Computed values

Calculations on a Ga atom (bonded to 5 O; 3.68 Å from the defect) at interstitial H (charge -1; as H on metal; nearest metals Ga at 1.5 Å, Ga at 2.6 Å, Ga at 2.6 Å, Ga at 2.7 Å and Ga at 3.4 Å) in Ga2O3 in the amorphous state with HSE06 on r2SCAN geometries (remark: such values missed their lab check; a learned potential made the glass; usually not the lowest form at this charge) yield a NQCC C_Q for Ga-71 of -12.9 MHz.

Calculations on the band of the rock of CH3 bonded to Si (mixed with the antisymmetric Si-C stretch of CH3 bonded to Si; the 3rd highest in wavenumber of 3 such; 2 modes per cell) at the reacting site before the step O-SiMe3* + HfCl4 → O-HfCl3* + SiMe3Cl (earlier: SiMe3(NMe2) binds at O-H and loses NMe2 as HNMe2) on α-cristobalite SiO2(101) with a single-silanol density of 4.9 nm⁻² (cell area 1.6 nm²) with r2SCAN+rVV10 (remark: not checked against measurements; less sure, as it couples to atoms that were held) yield a per-cell infrared absorption intensity for light polarized normal to the surface of 0.1 km/mol.

Calculations on an O atom (bonded to 3 Si at 1.77 to 1.89 Å; 2.3 Å from the defect's centre; 1.9 Å into the amorphous SiO2 from the Si0.75Ge0.25/SiO2 interface at the channel's upper face) at a Si dangling bond (backed by one Ge, one O and one Si) with added S (charge +1; at the Si0.75Ge0.25/SiO2 interface at the channel's upper face) in a stack of HfO2/SiO2/Si0.75Ge0.25(001) (channel strained to Si) with PBEsol ΔSCF on HSE06 geometries (remark: atoms' shifts narrowly missed their lab check; one small model of the interface; the alloy is an ordered stand-in; the defect has rebonded away from its first site) yield an O 1s core-level shift relative to the mean binding energy inside the defect-free amorphous SiO2 on the channel's upper face of 1.38 eV, a ground-state part of the O 1s core-level binding-energy shift vs. the average line in defect-free a-SiO2 on the channel's upper face of 2.31 eV and a screening contribution to the O 1s CLS vs. the mean line in defect-free amorphous SiO2 on the upper face of the channel of -0.93 eV.

Calculations on an O atom (neighbours Ga at 1.80 Å (which has 4 O), Zn at 1.87 Å (4 O), Zn at 1.99 Å (3 O)) in amorphous oxide with a metal composition of In:Ga:Zn = 1:3:2 (quenched sample no. 8, free of defects, convolved with a 1 eV broadening function, energies calibrated on the observed peak of ZnO) with LAK with a full core hole on r2SCAN geometries (remark: such values missed their lab check; a learned potential made the glass) yield an oxygen K-edge photoabsorption onset (defined by σ reaching 0.25 Mb) of 532.27 eV, an O K-edge XAS centroid (528–548 eV) of 538.65 eV, an O K-edge NEXAFS peak position (1st of 3) of 534.2 eV, a position of the 2nd of 3 oxygen K-edge absorption peaks of 537.0 eV and a photon energy at the 3rd of 3 O K-edge absorption maxima of 544.7 eV.

With PBEsol ΔSCF on HSE06 geometries, we obtain for an Al atom (bonded to 1 F at 1.74 Å, 4 O at 1.91 to 2.19 Å and 1 As at 2.66 Å; bonded to the added F; 1.2 Å into the amorphous Al2O3 from the interface) at an As dangling bond (backed by one Al, one Ga and one In) with added F (charge -1; spin moment 1 μB; 0.3 Å into the In0.5Ga0.5As from the interface) in a stack of Al2O3/In0.5Ga0.5As(001) stack (As-terminated substrate) (remark: atoms' shifts narrowly missed their lab check; one small model of the interface; the alloy is an ordered stand-in; the passivant doesn't stay bonded at the defect; the defect has rebonded away from its first site; the frozen core made Al's shifts 12% off in test molecules) an Al 2p core-level shift in the initial-state approximation, relative to the average for atoms inside the amorphous Al2O3 in the absence of the defect of -0.21 eV and a total minus initial-state Al 2p BE shift, both measured from the mean line inside the amorphous Al2O3 with the defect absent of -0.74 eV.

With r2SCAN meta-GGA, we obtain for yttrium-doped HfO2 in the polar Pca2_1 phase, Y on 12.5% of cation sites with compensating V_O on 3.12% of O sites (ε = 0% (biaxial), (001) film, Hf28Y4O62 SQS supercell, uniform P reversal, oxygen moving across the cation planes via a Pbcm structure) (remark: not checked against measurements) a switching barrier Eb of 191.4 meV per formula unit, a reaction energy of polarization switching, E_final − E_initial, without dopant rearrangement of 23.3 meV per formula unit and a c-axis spontaneous polarization, half the polarization change on switching of 70.3 μC/cm2.

Calculations on the product complex of the gas-phase protolysis Rh(EtCp)(CO)2 + HCl → RhCl(CO)2 + EtCpH (singlet; EtCpH: 1-ethylcyclopentadiene) with PBE0-D3(BJ)//ωB97X-D3(BJ) (remark: not checked against measurements) yield a ΔH_298 with respect to the isolated reactants of -24.8 kJ mol⁻¹.

Calculations on Co substituting for Al at the Σ5 (310)[001] symmetric tilt grain boundary in θ-CuAl2 (1.1 solute atoms per nm²) with r2SCAN meta-GGA (remark: not checked against measurements; may include another fault beside the boundary) yield an energy of segregation from the same kind of site in bulk CuAl2 to the most stable site (negative if bound) of -0.83 eV.

With HSE06 hybrid DFT, we obtain for a V_O carrying 2 extra F atoms near the HfO2/GaN(0001) heterointerface (GaN(0001)/a-HfO2, Ga face, interface 1, distance 0.8 Å into a-HfO2) (remark: one site in one model; includes a wider rearrangement of the stack; a lower structure may be missing; not checked against measurements) a binding energy (positive if bound) relative to 2 separate atoms of interstitial F 4.2 Å into the amorphous HfO2 (Fermi level at the VBM of GaN) of 3.08 eV and a binding energy (positive if bound) relative to 2 separate atoms of interstitial F 4.2 Å into the amorphous HfO2 (Fermi level at mid-gap of GaN) of 3.08 eV.

With LAK on r2SCAN geometries, we obtain for a Ga atom (bonded to 4 O; 3.40 Å from the defect) at an O vacancy (charge +2; the missing O was bonded to 2 In and 1 Ga; nearest metals In at 2.1 Å, In at 2.4 Å, Ga at 2.8 Å, Ga at 3.1 Å and Zn at 3.3 Å) in amorphous oxide with a metal composition of In:Ga:Zn = 2:3:1 (remark: such values missed their lab check; a learned potential made the glass; includes a lasting rearrangement of the glass) a NQCC C_Q for Ga-71 of 16.0 MHz.

Calculations on a Zn atom (bonded to 4 O; 3.65 Å from the defect) at interstitial H (charge -1; as H on metal; nearest metals Zn at 1.6 Å, Zn at 1.8 Å, Zn at 3.0 Å, Zn at 3.6 Å and Ga at 3.7 Å) in amorphous oxide with a metal composition of In:Ga:Zn = 3:1:2 with LAK on r2SCAN geometries (remark: such values missed their lab check; a learned potential made the glass; usually not the lowest form at this charge; includes a lasting rearrangement of the glass) yield a ⁶⁷Zn quadrupolar coupling constant C_Q of 13.0 MHz.

Calculations on one triplet O2 molecule in La2Si2O7 in the amorphous state (min.-energy site, 1 cell, d(center–nearest atom) = 2.81 Å in pristine glass, min. contact d(O···O) = 2.65 Å) with rev-vdW-DF2 on r2SCAN+rVV10 geometries (remark: not checked against measurements; a learned potential made the glass; the search can miss sites where the gas takes an electron or reacts) yield an incorporation energy relative to the isolated gas species (negative if bound) of -0.17 eV.

With r2SCAN meta-GGA, we obtain for cubic SrTiO3 (Pm-3m) with a 3.7% Hf fraction on the Ti sublattice (6.2×10²⁰ cm⁻³) (periodically repeated neutral dopants, lattice constants fixed at the undoped r2SCAN values, no SOC) (remark: not checked against measurements; forms that distort the whole host were lower) an electron–dopant scattering potential (rms matrix element × cell volume) for states 0.54 Å⁻¹ apart and 0.04 eV from the band edge of 44 eV Å³.

Calculations on the etch step HCl(g) → Cl (on 1 Zr) + H (on 1 O) (HCl splitting its H-Cl bond, starting over Zr and O) on hydroxylated (001) surface of monoclinic ZrO2, with bridging OH at 7.5 nm⁻² (1.07 nm² surface cell) with r2SCAN+rVV10 (remark: not checked against measurements) yield a reaction energy from separated reactants to product of -1.53 eV.

With ωB97X-D3(BJ), we obtain for the gas-phase protonolysis transition state [WOCl4 + CH3CH(CH3)OH → WO(CH3CH(CH3)O)Cl3 + HCl] (singlet reaction channel) a length of the developing hydrogen–chlorine bond of 1.50 angstrom and a Mayer bond order between the bond-forming H and Cl atoms of 0.59.

With HSE06 on r2SCAN geometries, we obtain for an O atom (bonded to 4 Zn; 3.77 Å from the defect) at interstitial H (charge +1; as a hydroxyl; nearest metals Zn at 2.5 Å, Zn at 2.5 Å, Zn at 2.6 Å, In at 2.7 Å and In at 3.2 Å) in amorphous oxide with a metal composition of In:Ga:Zn = 2:1:3 (remark: such values missed their lab check; a learned potential made the glass; includes a lasting rearrangement of the glass) a ¹⁷O NMR quadrupolar coupling parameter C_Q of 1.39 MHz.

With r2SCAN+rVV10, we obtain for the band of the O-H stretch of OH bonded to two Al (the higher in wavenumber of 2 such; 2 modes per cell) at the reacting site before the step O-H* + HfBr4 → O-HfBr3* + HBr on hydroxylated α-Al2O3(0001), with 15.3 bridging OH per nm² (1.4 nm² cell) (remark: such values missed their lab check in r2SCAN+rVV10) an intensity-weighted band center in the harmonic approximation of 3865 cm-1, an anharmonic wavenumber estimated from a Morse potential of 3678 cm-1 and a harmonic frequency of the deuterated isotopologue (D replacing H) of 2813 cm-1.

With HSE06 hybrid DFT, we obtain for Al on Ti's site next to F on O's site in rutile TiO2 (space group P42/mnm) (charge -1, spin 1/2, about C1 symmetry, nucleus: Ti with 6 O at 1.88 to 2.06 Å, 2.89 Å from the atom with the most spin) (remark: hardly checked against measurements for such a metal; much of the isotropic part may be the PAW potential's error; the orbital term is left out, and may be large) a principal value of A(⁴⁷Ti) with the smallest magnitude of 0.64 MHz, a ⁴⁷Ti hyperfine matrix eigenvalue with the second-largest absolute value of -1.18 MHz, a principal titanium-47 hyperfine parameter of greatest magnitude of 2.45 MHz and a core-polarization contribution to the ⁴⁷Ti isotropic hyperfine coupling of 4.10 MHz.

Calculations on a single Co adatom on Cu(100) with 0.25 ML Pt substituted into the top layer with transition-state theory on RPBE with r2SCAN+rVV10's prefactor (remark: not checked against measurements; the added element's arrangement is assumed) yield a rate constant k_hop(25 °C) per path, easiest direction of 14 s⁻¹, a rate constant k_hop(100 °C) per path, easiest direction of 2700 s⁻¹, a rate constant k_hop(250 °C) per path, easiest direction of 1.1e+06 s⁻¹ and a rate constant k_hop(400 °C) per path, easiest direction of 3.2e+07 s⁻¹.

With r2SCAN ΔSCF on r2SCAN+rVV10 geometries, we obtain for a Cl atom (bonded to 2 Hf of the surface) of reacted SiH3Cl (split into SiH3 (on O) and Cl (on Hf)) on bare monoclinic HfO2(-111) (coverage 0.76 per nm²) (remark: its lab check passed, but had no case like this; other products may be lower) a Cl 2p3/2 binding energy (referenced to the vacuum level of the adsorbate-free surface, calibrated to one measured line) of 203.41 eV.

Calculations on one impact of a neutral 25 eV Br atom on rearranged form of amorphous Si3N4 with F and NH (incident along the normal, aimed at a point 0.1 Å from the highest Si atom, on a line that passes 0.69 Å from F 0.6 Å above the top and 0.10 Å from Si 0.8 Å below the top, slab at 0 K) with r2SCAN meta-GGA (remark: not checked against measurements; one trajectory, not a mean; a learned potential made the glass) yield a long-term energy change, relaxed Br-bearing slab and sputtered species at rest, relative to the intact slab plus the free Br projectile of 4.21 eV.

Calculations on Ti-substituted GaN (P63mc, Ga-site dopant fraction 6.25%, dopant concentration 2.7×10²¹ cm⁻³) (supercell with periodic neutral dopants, lattice constants from r2SCAN for the undoped host, m site, no spin-orbit) with r2SCAN meta-GGA (remark: not checked against measurements; another form is close in energy, and other methods may prefer it; dopant states pin the Fermi level, so the carrier count is an estimate) yield a mean energy of the 2nd-lowest spin-majority Ti d-like level in the CB above the VB edge of 4.54 eV, a lower edge of the second-lowest majority-spin Ti d resonance in the conduction band relative to the valence band maximum of 4.04 eV, a top of the second-lowest majority-spin Ti d level in the conduction band above the valence band edge of 5.19 eV, an occupation of the second-lowest majority-spin Ti d level in the CB of 0.0 % and a Ti site projection of the second-lowest spin-majority Ti d-derived conduction-band state of 56 %.

Calculations on an O atom (bonded to 2 In and 1 Ga; to 2 In, 1 Ga and 1 Zn without the defect; 2.61 Å from the defect) at an O vacancy holding one H (charge -1; as H on metal; the missing O was bonded to 1 In, 1 Ga and 2 Zn; nearest metals In at 2.0 Å, Zn at 2.0 Å, Zn at 2.1 Å, Ga at 2.2 Å and Zn at 3.4 Å) in amorphous In-Ga-Zn oxide (In:Ga:Zn = 1:1:2) with LAK on r2SCAN geometries (remark: such values missed their lab check; a learned potential made the glass; metals trap two of the electrons, and in HSE06 such forms are almost never as stable as charge +1) yield a ¹⁷O NMR quadrupolar coupling parameter C_Q of 4.09 MHz.

With r2SCAN meta-GGA, we obtain for a Zn atom (bonded to 4 O; 3.99 Å from the defect) at two interstitial H from a split H2 (charge 0; as one H on metal and a hydroxyl; the metals nearest to either H are Zn at 1.6 Å, Ga at 2.4 Å, Zn at 2.5 Å, Ga at 2.6 Å and Zn at 2.7 Å) in InGaZnO4 in a low-density amorphous state at 5.53 g/cm³ (remark: such values missed their lab check; a learned potential made the glass) a ⁶⁷Zn quadrupolar coupling constant C_Q of -20.9 MHz and an electric field gradient asymmetry parameter of 0.89.